First-principles data

Calculations on a Sr-on-In substitution (Sr<sub>In</sub>) in fluorite-type AuIn<sub>2</sub> (1 in 16) with WC (remark: doubtful: it includes the strain energy of another functional's geometry) yield a substitution energy of -0.71 eV.

Calculations on a Si-on-Ga substitution (Si<sub>Ga</sub>) in GaGeInTe<sub>3</sub> (#156) (1 in 4) with r2SCAN+SOC (remark: doubtful: it includes the strain energy of another functional's geometry) yield a substitution energy of 0.96 eV.

Calculations on Ag substituting for Pd in MgPd3Au3 (P63/m) (1 in 12) with PET-OMat-S (machine-learned potential) yield a substitution energy of 0.21 eV.

Calculations on a S-on-As substitution (S<sub>As</sub>) in AgAs<sub>2</sub>LiRa (#119) (1 in 10) with r²SCAN yield a substitution energy of -1.21 eV.